DFT results

Q: What does GGA-PBEsol give for the band of the symmetric C-H stretch of CH2 bonded to C and S (one mode per cell) at the reacting site after the step EtSH → SEt* + H* (EtSH dissociates at a bond to H) on clean Mo(110) surface (A_cell = 1.1 nm²) (remark: such values missed their lab check in r2SCAN+rVV10; the product may have lower forms)?
A: The harmonic wavenumber is 2976 cm^-1.

Task: estimate the HSE06+D3(BJ)//r2SCAN+rVV10 result for a 2-atom Mo cluster on α-cristobalite SiO2(101) with 4.9 Si-CH3 per nm² (lowest form found, unreacted with the surface) (remark: the same calculation in r2SCAN+rVV10 missed its lab check; rests on an intact structure that is metastable against reacting with the surface).
Answer: binding energy per atom relative to isolated adatoms (positive = bound) 1.16 eV, E_detach (one atom to an isolated adatom) 2.31 eV and per-atom atomization energy of the supported cluster, to free atoms and the bare surface 1.53 eV

Task: estimate the transition-state theory on rev-vdW-DF2//r2SCAN+rVV10 result for the reaction [C2F3O2]* + HfCp(NMe2)3 → NMe2* + [C2F3O2]Hf(C5H5)(NMe2)2* (HfCp(NMe2)3 = (cyclopentadienyl)tris(dimethylamido)hafnium) at a full inhibitor layer of CF3COOH (bound by CF3COOH → C2O2F3* + ½ H2; 6.3 per nm²), less one molecule per cell, on clean Ru(0001) surface (supercell area 1.57 nm², p_gas = 10 Pa) (remark: not checked against measurements; from a constrained structure, not a true saddle; the adsorbed precursor is ionized, so this holds only at about one per cell; the final products' energy is unknown; with estimated vibrations).
Answer: base-10 logarithm of the per-site net rate in s⁻¹ at 150 °C, assuming no competing reactions -57.9, base-10 logarithm of the per-site net rate in s⁻¹ at 250 °C, assuming no competing reactions -48.2 and base-10 logarithm of the per-site net rate in s⁻¹ at 350 °C, assuming no competing reactions -41.6

Task: estimate the r2SCAN + T-matrix and Boltzmann transport result for a substitutional lithium dopant in silicon (defect charge -1, spin moment 2 μB, concentration 1·10²⁰ cm⁻³, neglecting scattering by free electrons and holes) (remark: this method missed its lab check on dopants that give free carriers; leaves out scattering by the defect's spin or reorientation; rough, as its electronic state depends on the k-points; rough, as an atom is too loosely held to be harmonic).
Answer: LTC at 300 K with a 20 nm boundary MFP 12.2 W/m-K, LTC at 300 K with a 100 nm boundary MFP 20.7 W/m-K and LTC at 300 K with a 1000 nm boundary MFP 27.4 W/m-K

Q: What does B3LYP-D4/C-PCM with no outer waters give for the aqueous species AlF2(H2O)4⁺ (octahedral, S = 0)?
A: The highest harmonic vibrational frequency is 3818 cm^-1.

Q: What does r²SCAN give for an O atom (bonded to 2 In, 1 Ga and 1 Zn at 1.90 to 2.25 Å) in InGaZnO4 quenched into the amorphous state at 270 K ps⁻¹ (undefected host, quenched structure no. 8) (remark: such values missed their lab check; a learned potential made the glass)?
A: The ¹⁷O quadrupole coupling constant (C_Q) is 3.79 MHz and the EFG asymmetry parameter η is 0.63.

Task: estimate the GGA-PBEsol result for Co migration by the interstitial mechanism in monoclinic HfO2 in P21/c (path: the lowest for long-range travel within one plane, charge 0) (remark: a rival form or path lies close; not checked against measurements).
Answer: volume of migration, defined as +∂Em/∂p 8.0 Å3

Task: estimate the r2SCAN+rVV10 result for a free-standing (010) slab of polar orthorhombic (Pca21) ZrO2 with 6 cation layers (2 × 1 surface unit cell, both faces bare, polar direction [001]) (remark: not checked against measurements; the k-mesh can miss a band edge).
Answer: E_vac − E_VBM averaged over both surfaces 7.99 eV, mean electron affinity of the two faces 3.94 eV and calculated energy band gap (counting any surface states) 4.05 eV

Q: What does r2SCAN on rescaled RPBE geometries give for an interstitial oxygen atom in nickel in #225 (1 bar O2 atmosphere, ferromagnetic host, assuming solid solution only with no compound formed) (remark: the same calculation in RPBE missed its lab check on heats of solution; this functional tends to overestimate metals' moments)?
A: The log10 of the oxygen solubility (atoms per host atom) at 100 °C is -13.6, the log10 of the oxygen solubility (atoms per host atom) at 400 °C is -9.6 and the log10 of the oxygen solubility (atoms per host atom) at 800 °C is -7.7.

Q: What does r²SCAN give for a single oxygen vacancy with an added NH unit near the amorphous SiO2/amorphous InGaZnO4 heterointerface (in the amorphous InGaZnO4, 3.3 Å away from interface 1) (remark: one site in one model; the glass itself may hold the carrier; the passivant doesn't stay bonded at the defect; includes a wider rearrangement of the stack; an unsure charge correction; the same calculation in HSE06 missed its lab check)?
A: The (+4/+2) charge transition level above the VBM of amorphous InGaZnO4 is 0.53 eV and the (+2/0) charge transition level above the VBM of amorphous InGaZnO4 is 0.87 eV.

Task: estimate the r2SCAN on r2SCAN+rVV10 geometries result for a surface Si atom (bonded to O, 2 Si and Ge; 1.6 Å below the surface's top heavy atom) of Si0.5Ge0.5(100), with OH on each dimer's Si and H on its Ge, on alternate sides of the row (remark: one random arrangement of the alloy).
Answer: ground-state Bader charge of Si 0.90 e and Bader charge of Si with the core hole (hole charge included) -0.05 e

Task: estimate the ωB97M-V without VV10//ωB97X-D3(BJ) result for gaseous AlH2(OEt) (name: ethoxodihydridoaluminium).
Answer: dipole moment 0.96 D

Task: estimate the binary-encounter-Bethe (BEB) theory on Hartree-Fock orbitals with an ωB97M-V threshold result for gaseous c-C6H12 (name: cyclohexane) (remark: not checked against measurements).
Answer: electron ionization (EI) cross-section peak energy 75 eV

Q: What does harmonic transition-state theory on RPBE//rev-vdW-DF2 give for MoO(NH)(OH)* dissociation to MoO2(NH)* and H* on the Mo/N termination of β-Mo2N(001) (remark: the program warned about an electronic state)?
A: The log10 k_fwd (s⁻¹) at 200 °C is 6.1, the log10 k_fwd (s⁻¹) at 300 °C is 7.3, the log10 k_fwd (s⁻¹) at 400 °C is 8.2 and the log₁₀(k_−1/s⁻¹), reverse step, per site with θ = 1 for each reacting adsorbate, T = 300 °C is 1.4.

Q: What does GGA-PBEsol give for Re3P4 in #12 (crystal structure from r²SCAN, cell edges b, c, a in order of increasing length)?
A: The average Fermi velocity is 4.43 ×10⁵ m/s.

Q: What does optB88-vdW//r2SCAN+rVV10 give for the reaction O-H* + Ru(tmm)(CO)3 → O-Ru(CO)3(tmm·H)* (Ru(tmm)(CO)3 = tricarbonyl(trimethylenemethane)ruthenium) at a full inhibitor layer of (dimethylamino)trimethylsilane (bound by SiMe3(NMe2) + H* → SiC3H9* + C2H7N; 2.0 per nm²), less one molecule per cell, on β-Si3N4(0001) with 6.0 OH/nm² and 6.0 NH/nm² (slab cell with a surface area of 1.50 nm²) (remark: not checked against measurements; the slab has a lower form)?
A: The transition-state energy relative to the separated reactants is 0.49 eV, the ETS − EIS, with the adsorbed state as initial state (IS) is 1.34 eV, the increase in TS energy caused by the inhibitor, relative to the uninhibited surface, each at its best site is -0.19 eV and the final-state energy with products adsorbed, relative to reactants at infinite separation is -0.81 eV.